DFT results

* K2NiF4-type SnBa$_{2}$O$_{4}$, ε$_{biax}$ = -3.6% in the (001) plane: PBE min. optical phonon freq. at Γ (imag. as negative) 93.83 cm⁻¹
* LuLaF$_{6}$ [P2/m, no. 10]: PBE (remark: doubtful) min. optical phonon freq. at Γ (imag. as negative) -91.66 cm⁻¹
* In4GaAs2Sb3 [R3m]: PET-OMAD-S (machine-learned potential) min. optical phonon freq. at Γ (imag. as negative) 25.97 cm⁻¹
* ordered Mg$_{0.5}$Zn$_{0.5}$O [P4/mmm, no. 123], -4.5% [100] uniaxial strain, lateral dimensions fixed: PBEsol min. optical phonon freq. at Γ (imag. as negative) 185.7 cm⁻¹, relative permittivity ε$_{r}$ (electronic contribution, averaged over directions) 4.163